Calculations on monoclinic GdY₁₅O₂₄ [C2, monoclinic] (at 600 K) with r²SCAN yield a lattice thermal conductivity κL in the a direction of 5.3 W/m·K, a lattice thermal conductivity along the b axis of 5.4 W/m·K and a phonon thermal conductivity parallel to c of 5.5 W/m·K.